Within r2SCAN meta-GGA, the (112) surface of orthorhombic ScGaO3 (Pnma, orthorhombic) is found to have an ionization potential of 6.84 eV. The (210) surface of ZnAl2SiAs4 (Pmn21) (slab: large) was studied in the study of adsorption in HSE06 (starting from r²SCAN's structures), where its adsorption energy of H by HSE06 equals -0.13 eV. Within HSE06 hybrid DFT, PtAlTe (P21/c) is found to have a calculated band gap of 0.62 eV. triclinic GdIn11Ge6Te35Se (P1, triclinic) was studied in r²SCAN+rVV10, where its shear modulus equals 9 GPa and its Young's modulus equals 23 GPa.